Simulation summary

crystal	system	functional	remark	result
MoO₂(NH₃)(ad) → MoO(NH₂)(OH)(ad) step on the Mo/N termination of β-Mo₂N(001)	-	harmonic transition-state theory on RPBE//rev-vdW-DF2	-	log10 of the forward rate coefficient in s⁻¹ at 200 °C 1.1; log10 of the forward rate coefficient in s⁻¹ at 300 °C 3.0; log10 of the forward rate coefficient in s⁻¹ at 400 °C 4.3; base-10 logarithm of the reverse reaction rate constant in s⁻¹ at 300 °C 8.8
loss of one H atom from adsorbed BHF to the Ir(211) surface, leaving BF* and H*	-	harmonic transition-state theory on r2SCAN+rVV10//rev-vdW-DF2	the same calculation in rev-vdW-DF2 missed its lab check on barriers; the saddle is mainly another motion than the bond's breaking	log10 of the forward rate coefficient in s⁻¹ at 200 °C 12.4; log10 of the forward rate coefficient in s⁻¹ at 300 °C 12.5; log10 of the forward rate coefficient in s⁻¹ at 400 °C 12.5; log10(k_rev/s⁻¹) at 300 °C, per site at unit coverages -3.3
cleavage of fluorine from surface-bound AlClF₂, with AlClF and F both staying adsorbed, on RuAl(100) terminated by aluminum	-	harmonic transition-state theory on r2SCAN+rVV10//rev-vdW-DF2	the same calculation in rev-vdW-DF2 missed its lab check on barriers	log10 of the forward rate coefficient in s⁻¹ at 200 °C -1.1; log10 of the forward rate coefficient in s⁻¹ at 300 °C 1.4; log10 of the forward rate coefficient in s⁻¹ at 400 °C 3.1; log10(k_rev/s⁻¹) at 300 °C, per site at unit coverages 10.7; reactive sticking coefficient at 300 °C (log10) 0.0
loss of one N atom from adsorbed NCCN to the Ru(0001) surface, leaving CCN* and N*	-	harmonic transition-state theory on r2SCAN+rVV10//rev-vdW-DF2	the same calculation in rev-vdW-DF2 missed its lab check on barriers	log10 of the forward rate coefficient in s⁻¹ at 200 °C 7.7; log10 of the forward rate coefficient in s⁻¹ at 300 °C 8.6; log10 of the forward rate coefficient in s⁻¹ at 400 °C 9.3; log10(k_rev/s⁻¹) at 300 °C, per site at unit coverages -4.6
reaction Mo(cyclo[C(CH2)CHCHCHCHCH])(PhMe)* → Mo(PhMe)* + cyclo[C(CH2)CHCHCHCHCH]* on Mo(110)	-	harmonic transition-state theory on rev-vdW-DF2	this method missed its lab check on barriers; the saddle has no imaginary mode on a rigid slab; the barrier may be far too high, as the path may not begin at the reactant's lowest pose	log10 of the forward rate coefficient in s⁻¹ at 200 °C -2.3; log10 of the forward rate coefficient in s⁻¹ at 300 °C 0.5; log10 of the forward rate coefficient in s⁻¹ at 400 °C 2.5; log10(k_rev/s⁻¹) at 300 °C, per site at unit coverages -4.4
the reaction CCC* → C2* + C* on Si-terminated TaSi2(10-12)	-	harmonic transition-state theory on RPBE//rev-vdW-DF2	the surface itself rearranges	log10 of the forward rate coefficient in s⁻¹ at 200 °C -7.4; log10 of the forward rate coefficient in s⁻¹ at 300 °C -3.9; log10 of the forward rate coefficient in s⁻¹ at 400 °C -1.3; log10(k_rev/s⁻¹) at 300 °C, per site at unit coverages 3.6
the reaction SiClOC(CH3)(CHC(CH3)(O))* → acac* + SiCl* on Si-terminated CoSi2(111)	acac: acetylacetonate	harmonic transition-state theory on rev-vdW-DF2	this method missed its lab check on barriers	log10 of the forward rate coefficient in s⁻¹ at 200 °C 1.5; log10 of the forward rate coefficient in s⁻¹ at 300 °C 3.6; log10 of the forward rate coefficient in s⁻¹ at 400 °C 5.0; log10(k_rev/s⁻¹) at 300 °C, per site at unit coverages 5.6
loss of one H atom from adsorbed C₂H₆ to the Rh(211) surface, leaving C₂H₅* and H*	-	harmonic transition-state theory on rev-vdW-DF2	this method missed its lab check on barriers	log10 of the forward rate coefficient in s⁻¹ at 200 °C 8.5; log10 of the forward rate coefficient in s⁻¹ at 300 °C 9.1; log10 of the forward rate coefficient in s⁻¹ at 400 °C 9.6; log10(k_rev/s⁻¹) at 300 °C, per site at unit coverages 6.3; reactive sticking coefficient at 300 °C (log10) -2.1
reaction IrCl3* + Si* → IrCl2* + SiCl* on Si-terminated IrSi(011) (axes b < a < c)	-	harmonic transition-state theory on r2SCAN+rVV10//rev-vdW-DF2	the same calculation in rev-vdW-DF2 missed its lab check on barriers; a bond is so stretched that an adsorbate may be little more than its pieces; the surface itself rearranges; a lower path, on which other bonds change too, may exist; the path may not begin at the reactant's pose	log10 of the forward reaction rate per site in s⁻¹ at unit coverages and 200 °C 8.0; log10 of the forward reaction rate per site in s⁻¹ at unit coverages and 300 °C 8.8; log10 of the forward reaction rate per site in s⁻¹ at unit coverages and 400 °C 9.4
decomposition of adsorbed SiCl₃N(C(CH₃)(NCH₃))(CH₃) to adsorbed N,N'-dimethylacetamidinate and adsorbed SiCl₃ over Si-terminated NiSi₂(111)	Me-amd: N,N'-dimethylacetamidinate	harmonic transition-state theory on rev-vdW-DF2	this method missed its lab check on barriers; a lower, chelated state may have been missed; only an estimate, as no saddle converged	log10 of the forward rate coefficient in s⁻¹ at 200 °C 3.5; log10 of the forward rate coefficient in s⁻¹ at 300 °C 5.2; log10 of the forward rate coefficient in s⁻¹ at 400 °C 6.4
CHOH_ads → HCO_ads + H_ads on silicon-terminated tetragonal MoSi₂(112)	-	harmonic transition-state theory on rev-vdW-DF2	this method missed its lab check on barriers; the surface itself rearranges	log10 of the forward rate coefficient in s⁻¹ at 200 °C 6.2; log10 of the forward rate coefficient in s⁻¹ at 300 °C 7.5; log10 of the forward rate coefficient in s⁻¹ at 400 °C 8.4
reaction W((CH3)3CN)* + O* → W(CH3C(CH2)(CH3)N)* + OH* on W(110)	-	harmonic transition-state theory on optB88-vdW//rev-vdW-DF2	the same calculation in rev-vdW-DF2 missed its lab check on barriers; a bond is so stretched that an adsorbate may be little more than its pieces; a ligand is bound by another atom than usual; the barrier may be far too high, as the path may not begin at the reactant's lowest pose	log10 of the forward reaction rate per site in s⁻¹ at unit coverages and 200 °C -9.2; log10 of the forward reaction rate per site in s⁻¹ at unit coverages and 300 °C -5.4; log10 of the forward reaction rate per site in s⁻¹ at unit coverages and 400 °C -2.7
the reaction SiCl(CH3)2* → Si(CH3)2* + Cl* on Ni(111)	-	harmonic transition-state theory on RPBE//rev-vdW-DF2	-	log10 of the forward rate coefficient in s⁻¹ at 200 °C 11.4; log10 of the forward rate coefficient in s⁻¹ at 300 °C 11.6; log10 of the forward rate coefficient in s⁻¹ at 400 °C 11.7; log10(k_rev/s⁻¹) at 300 °C, per site at unit coverages 8.8
the reaction CH2NH2* → CH2* + NH2* on N-terminated ε-TaN(10-11)	-	harmonic transition-state theory on r2SCAN+rVV10//rev-vdW-DF2	the same calculation in rev-vdW-DF2 missed its lab check on barriers	log10 of the forward rate coefficient in s⁻¹ at 200 °C 3.1; log10 of the forward rate coefficient in s⁻¹ at 300 °C 5.0; log10 of the forward rate coefficient in s⁻¹ at 400 °C 6.2; log10(k_rev/s⁻¹) at 300 °C, per site at unit coverages -8.9
step Al(N(CH₃)₂)* → Al* + N(CH₃)₂* on the (110) face of NiAl, Al/Ni-terminated	-	harmonic transition-state theory on optB88-vdW//rev-vdW-DF2	the same calculation in rev-vdW-DF2 missed its lab check on barriers; the saddle has no imaginary mode on a rigid slab	log10 of the forward rate coefficient in s⁻¹ at 200 °C -0.3; log10 of the forward rate coefficient in s⁻¹ at 300 °C 1.9; log10 of the forward rate coefficient in s⁻¹ at 400 °C 3.4; log10(k_rev/s⁻¹) at 300 °C, per site at unit coverages 11.2
the reaction RhH(PF3)4* → Rh(PF3)4* + H* on Al/Rh-terminated RhAl(110)	-	harmonic transition-state theory on optB88-vdW//rev-vdW-DF2	the same calculation in rev-vdW-DF2 missed its lab check on barriers; further bonds break past the saddle	log10 of the forward rate coefficient in s⁻¹ at 200 °C 10.4; log10 of the forward rate coefficient in s⁻¹ at 300 °C 10.8; log10 of the forward rate coefficient in s⁻¹ at 400 °C 11.1; log10(k_rev/s⁻¹) at 300 °C, per site at unit coverages 0.4; reactive sticking coefficient at 300 °C (log10) -0.6
TiSi₂(131) surface step CH₂(ad) → CH(ad) + H(ad) (Strukturbericht C54, Si/Ti-terminated, cell edges a < b < c)	-	harmonic transition-state theory on optB88-vdW//rev-vdW-DF2	the same calculation in rev-vdW-DF2 missed its lab check on barriers	log10 of the forward rate coefficient in s⁻¹ at 200 °C 5.3; log10 of the forward rate coefficient in s⁻¹ at 300 °C 6.6; log10 of the forward rate coefficient in s⁻¹ at 400 °C 7.6; log10(k_rev/s⁻¹) at 300 °C, per site at unit coverages 7.0
the reaction cyclo[C(CH2CH3)(SiH)CHCHCHCH]* → (EtCp)* + SiH* on Ni-terminated δ-Ni2Si(100) (axes b < a < c)	-	harmonic transition-state theory on optB88-vdW//rev-vdW-DF2	the same calculation in rev-vdW-DF2 missed its lab check on barriers	log10 of the forward rate coefficient in s⁻¹ at 200 °C 6.6; log10 of the forward rate coefficient in s⁻¹ at 300 °C 7.9; log10 of the forward rate coefficient in s⁻¹ at 400 °C 8.8; log10(k_rev/s⁻¹) at 300 °C, per site at unit coverages 5.6
CH₂NH(ads) → CH₂N(ads) + H(ads) on NiSi(010) (Ni/Si termination, b < a < c)	-	harmonic transition-state theory on rev-vdW-DF2	this method missed its lab check on barriers	log10 of the forward rate coefficient in s⁻¹ at 200 °C -2.9; log10 of the forward rate coefficient in s⁻¹ at 300 °C -0.1; log10 of the forward rate coefficient in s⁻¹ at 400 °C 1.9; log10(k_rev/s⁻¹) at 300 °C, per site at unit coverages 3.2; reactive sticking coefficient at 300 °C (log10) 0.0
the reaction CH3CHCH2* → CH2CHCH2* + H* on Si-terminated MnP-type RhSi(011) (axes b < a < c)	-	harmonic transition-state theory on optB88-vdW//rev-vdW-DF2	the same calculation in rev-vdW-DF2 missed its lab check on barriers	log10 of the forward rate coefficient in s⁻¹ at 200 °C 7.5; log10 of the forward rate coefficient in s⁻¹ at 300 °C 8.6; log10 of the forward rate coefficient in s⁻¹ at 400 °C 9.3; log10(k_rev/s⁻¹) at 300 °C, per site at unit coverages 7.7; reactive sticking coefficient at 300 °C (log10) -0.9
the reaction SiH3SiH2SiH2* → SiH2SiH2* + SiH3* on Si-terminated PtSi(011) (axes b < a < c)	-	harmonic transition-state theory on RPBE//rev-vdW-DF2	-	log10 of the forward rate coefficient in s⁻¹ at 200 °C 4.8; log10 of the forward rate coefficient in s⁻¹ at 300 °C 6.1; log10 of the forward rate coefficient in s⁻¹ at 400 °C 7.0; log10(k_rev/s⁻¹) at 300 °C, per site at unit coverages -5.2
reaction SiN(C(CH3)(NCH(CH3)2))(CH(CH3)2)* → iPr-amd* + Si* on Cu(111)	iPr-amd: N,N'-diisopropylacetamidinate	harmonic transition-state theory on rev-vdW-DF2	this method missed its lab check on barriers	log10 of the forward rate coefficient in s⁻¹ at 200 °C 4.0; log10 of the forward rate coefficient in s⁻¹ at 300 °C 5.5; log10 of the forward rate coefficient in s⁻¹ at 400 °C 6.5; log10(k_rev/s⁻¹) at 300 °C, per site at unit coverages 10.9
Ti(N(CH₃)₂)2Cl₂* + AlI₃* → Ti(N(CH₃)₂)2Cl* + AlClI₃* on the Al-terminated Al₃Ti(110) surface	-	harmonic transition-state theory on rev-vdW-DF2	this method missed its lab check on barriers; the program warned about an electronic state; only an estimate, as no saddle converged; further bonds break past the saddle	log10 of the forward reaction rate per site in s⁻¹ at unit coverages and 200 °C -0.9; log10 of the forward reaction rate per site in s⁻¹ at unit coverages and 300 °C 1.7; log10 of the forward reaction rate per site in s⁻¹ at unit coverages and 400 °C 3.5
reaction Sc(acac)2* + H* → Sc(acac)* + Hacac* on Al/Sc-terminated Al3Sc(111)	Hacac: acetylacetone (enol), acac: acetylacetonate	harmonic transition-state theory on rev-vdW-DF2	this method missed its lab check on barriers; the saddle is only one stage's, and another may be higher; the barrier may be too low, as DFT didn't follow the whole path; DFT didn't follow the whole path; the saddle is mainly another motion than the bond's breaking	log10 of the forward reaction rate per site in s⁻¹ at unit coverages and 200 °C -16.0; log10 of the forward reaction rate per site in s⁻¹ at unit coverages and 300 °C -10.7; log10 of the forward reaction rate per site in s⁻¹ at unit coverages and 400 °C -7.0; log10(k_rev/s⁻¹) at 300 °C, per site at unit coverages 5.2